[r²SCAN] InCdNa (space group P6̄m2): net spin moment = 0.0 Bohr magnetons per atom
[r2SCAN+rVV10] CaC₄ (space group R3̄m): net spin moment = 0.0 Bohr magnetons per atom
[r²SCAN] HfGeSe (space group P4/nmm): net spin moment = 0.0 Bohr magnetons per atom
[PBE] YNaGeO₄ (space group Cmcm): net spin moment = 0.0 Bohr magnetons per atom
[r2SCAN+D4] LiAgTe2F10 (space group P2/c): net spin moment = 0.0 Bohr magnetons per atom
[PBE] BiSrRb (space group P4/nmm): net spin moment = 0.0 Bohr magnetons per atom
[r²SCAN] CsBrF₂ (space group P4/mmm): net spin moment = 0.0 Bohr magnetons per atom
[r2SCAN+U] Fe₂O₃ (space group C2): net spin moment = 0.3 Bohr magnetons per atom; vs measured: Fe2O3 (γ): saturation moment per atom 0.46 μB (0 K)
[r2SCAN+U] VMnO₃ (space group Cmcm): net spin moment = 1.2 Bohr magnetons per atom
[r2SCAN+rVV10] SnBr₃ (space group R3̄): net spin moment = 0.0 Bohr magnetons per atom
[r²SCAN] Ru3Ga2Al (space group P4/mmm): net spin moment = 0.0 Bohr magnetons per atom
[r²SCAN] RhLiAs (space group P4/nmm): net spin moment = 0.0 Bohr magnetons per atom
[r²SCAN] V₂BeN₄ (space group I4̄2d): net spin moment = 0.0 Bohr magnetons per atom
[PBE] ScRbS₂ (space group R3̄m): net spin moment = 0.0 Bohr magnetons per atom
[HSE06] double perovskite RuLuBa₂O₆: net spin moment = 0.0 Bohr magnetons per atom
[r²SCAN] AlTlF₄ (space group P4/mmm): net spin moment = 0.0 Bohr magnetons per atom
[r²SCAN] MoNaS₂ (space group P1̄): net spin moment = 0.0 Bohr magnetons per atom
[r2SCAN+U] Fe₂MnO₄ (space group Cm): net spin moment = 0.7 Bohr magnetons per atom; vs measured: Fe2MnO4 (Fd-3m): saturation moment per atom 0.71 μB
[r2SCAN+U+rVV10] LaMnO3 (space group Pnma): net spin moment = 0.8 Bohr magnetons per atom
[rev-vdW-DF2] GeCl2 (space group P62): net spin moment = 0.0 Bohr magnetons per atom
[r2SCAN+rVV10] Ba2Rh4CdGa (space group P-3m1): net spin moment = 0.0 Bohr magnetons per atom
[PBE] BeCaF₄ (space group P6₂22): net spin moment = 0.0 Bohr magnetons per atom
[PBE] RuTi₄Si₃ (space group I4/mcm): net spin moment = 0.0 Bohr magnetons per atom
[r²SCAN] ZnNa₂Cl₄ (space group Fd3̄m): net spin moment = 0.0 Bohr magnetons per atom
[r2SCAN+U] Li6VCl8 (space group Fm-3m): net spin moment = 0.0 Bohr magnetons per atom
[PBE+U] TaCrMn₂O₆ (space group R3): net spin moment = 0.0 Bohr magnetons per atom
[r²SCAN] NaYC₂O₆ (space group R3̄): net spin moment = 0.0 Bohr magnetons per atom
[PBE] KNbN2 (space group Fd-3m): net spin moment = 0.0 Bohr magnetons per atom
[rev-vdW-DF2] IrHfSb (space group Pnma): net spin moment = 0.0 Bohr magnetons per atom
[PBE] NH₄F-I: net spin moment = 0.0 Bohr magnetons per atom
[PBE] simple cubic Ge (space group Pm-3m): net spin moment = 0.0 Bohr magnetons per atom
[PBE] InAuSr (space group Pnma): net spin moment = 0.0 Bohr magnetons per atom